Calculated properties

Crystal, Symmetry, Theory, Result
LiPbNpCl6, "P-31c, trigonal", r2SCAN+rVV10 shifted to the HSE06 gap, real part of the refractive index at 589 nm with the electric field perpendicular to c 1.88; refractive index along the c axis at 589 nm 1.85
Mg2ZnAs2, "P3m1, trigonal", r2SCAN shifted to the HSE06 gap, real part of the refractive index at 589 nm with the electric field perpendicular to c 3.73; refractive index along the c axis at 589 nm 3.91
MgSnO3, "I4/mcm, tetragonal", r2SCAN shifted to the HSE06 gap, real part of the refractive index at 589 nm with the electric field perpendicular to c 1.93; refractive index along the c axis at 589 nm 1.91
MgNi2O4, "Cm, monoclinic", r2SCAN+U shifted to the HSE06 gap, principal index of refraction at λ = 589 nm with vibration direction 7° from c 2.88; n_b(589 nm) 3.02; principal refractive index at 589 nm (axis close to the bc-plane normal) 3.13
Na2LaPuO6, "P21/c, monoclinic", r2SCAN shifted to the HSE06 gap, 589 nm refractive index along an indicatrix axis inclined at 13° to a 2.23; principal index of refraction at λ = 589 nm with vibration direction 22° from c 2.24; n_b(589 nm) 2.25
C2H5CuINS, "P31c, trigonal", r2SCAN+rVV10 shifted to the HSE06 gap, real part of the refractive index at 589 nm with the electric field perpendicular to c 2.09; refractive index along the c axis at 589 nm 1.93
CoPO4·H2O, C2/c, r2SCAN+U shifted to the HSE06 gap, principal index of refraction at λ = 589 nm with vibration direction 54° from c 1.75; n_b(589 nm) 1.98; 589 nm refractive index along an indicatrix axis inclined at 30° to a 2.47
brannerite-type MnV2O6, "C2/m, monoclinic", r2SCAN+U shifted to the HSE06 gap, principal index of refraction at λ = 589 nm with vibration direction 6° from c 2.55; n_b(589 nm) 2.56; principal refractive index at 589 nm (axis close to the bc-plane normal) 2.95
MgV6O5F19, "P1, triclinic", r2SCAN+U+rVV10 shifted to the HSE06 gap, "n (λ = 589 nm, E nearly ⊥ ab) 1.84; 589 nm refractive index along an indicatrix axis inclined at 18° to a 1.85; n(589 nm) at 16° from the b axis 2.03"
ordered RbAuSe0.5S0.5, "Amm2, orthorhombic", r2SCAN+rVV10 shifted to the HSE06 gap, RI at 589 nm (along a) 2.50; n_b(589 nm) 2.04; refractive index along the c axis at 589 nm 2.36
Bi10O12(SeO4)3, "C2, monoclinic", r2SCAN shifted to the HSE06 gap with spin–orbit coupling, refractive index at 589 nm normal to the ab plane 2.22; n_b(589 nm) 2.29; RI at 589 nm (along a) 2.34
V2O3(SeO3)2, P21/c, r2SCAN shifted to the HSE06 gap, "n (λ = 589 nm, E nearly ⊥ ab) 2.11; n_b(589 nm) 2.24; 589 nm refractive index along an indicatrix axis inclined at 8° to a 2.39"